Simulation summary

Q: What does MS-B86bl give for a neutral C interstitial in Au5Ag (P4/mmm) (24-atom cell)?
A: The electronic density of states near the Fermi level (within about 0.4 eV) is 0.319 states/eV per atom.

Q: What does DFT-r2SCAN give for NiIrBaAs2 (I-4m2)?
A: The electronic density of states near the Fermi level (within about 0.4 eV) is 0.802 states/eV per atom.

Task: estimate the rMS-RPBEl result for Ta2Co (I4/mcm).
Answer: electronic density of states near the Fermi level (within about 0.4 eV) 0.904 states/eV per atom

Q: What does DFT-r2SCAN give for neutral Si on the Pt site (SiPt) (next to 4 Si) in Pt7Sc3Si4 (P-1) (28-atom cell)?
A: The electronic density of states near the Fermi level (within about 0.4 eV) is 0.417 states/eV per atom.